DFT results

HSE06 predicts that a silver substitutional on palladium (site 3 of 3) in Pd5In6 (C2/m) (1 in 15) has a mean density of states in a window of roughly ±0.4 eV centred on EF of 0.263 states/eV per atom.

r2SCAN predicts that a sheet of Sb2Se3 has a calculated maximum gap around the Fermi energy of 1.297 eV and a calculated HOMO-LUMO gap of 1.297 eV.